DFT results

Li<sub>4</sub>OBrCl in Cmcm, orthorhombic
functional: DFT-HSE06
mixing energy relative to Li<sub>4</sub>OBr<sub>2</sub> and Li<sub>4</sub>OCl<sub>2</sub> in the I4/mmm structure: 5.822 meV atom⁻¹

ordered Ba<sub>0.5</sub>Ca<sub>0.5</sub>S in P6<sub>3</sub>/mmc, hexagonal, point defect Na<sub>Ca</sub>, 1 in 8
functional: rev-vdW-DF2
remark: doubtful: it includes the strain energy of another functional's geometry
ΔE<sub>sub</sub>: 3.7 eV